First-principles data

When an ultrathin sheet of monoclinic ordered SnSe1.25S0.75 [Cm] (layer number N = 1) is calculated with HSE06@PBE, the calculated energy gap is 1.54 eV. When trigonal Zn6Se2STe3 [P31m] is calculated with PBEsol, the average volume per atom is 24.5 A^3/atom. We ran r²SCAN on cubic Cd2PbO4 [Fd-3m] (remark: doubtful: it includes the strain energy of another functional's geometry) and found that its ΔEf is -1.12 eV atom⁻¹. We ran PBEsol on hexagonal ordered Sn0.5Ge0.5 [P63mc] and found that its average volume per atom is 28.4 A^3/atom. When tetragonal BaPbTi2O6 [I4mm] is calculated with LDA, the average volume per atom is 12.2 A^3/atom. We ran r²SCAN on In2GaSb3 [Cm] and found that its lattice constant a is 7.854 Å, its b is 13.61 Å and its length of lattice vector c is 4.528 Å. When Ta3Nb3CP5 [R32] is calculated with LDA, the average DOS within approximately ±0.4 eV of the Fermi level is 0.517 states/eV per atom. When a substitutional N impurity at the S site (N_S) (next to 3 Nb) in hexagonal NbMoS4 [P-6m2] (1 of 16 replaced) is calculated with PBE+D3(BJ) (remark: doubtful: the average over energy may be far from the value at the Fermi level itself, and can even change the other way), the average DOS within approximately ±0.4 eV of the Fermi level is 0.347 states/eV per atom.